Computed values

crystal & case & method & IP [eV] \\
\hline
monoclinic Ga$_2$Se$_3$ (010) surface & 6.0 Å thick & HSE06@PBE & 6.21 \\